{"compound": "monoclinic (S4)(S6)(As4O6)2", "space_group": "Cm", "method": "derived from the Bethe-Salpeter equation (on r2SCAN's bands) and from G0W0 with the Bethe-Salpeter equation (from r2SCAN)", "relative singlet–triplet splitting (ES − ET)/ES [%]": 83}
{"compound": "(Se4)(SO3F)2", "space_group": "P-1", "method": "derived from the Bethe-Salpeter equation (on r2SCAN's bands) and from G0W0 with the Bethe-Salpeter equation (from r2SCAN)", "relative singlet–triplet splitting (ES − ET)/ES [%]": 43}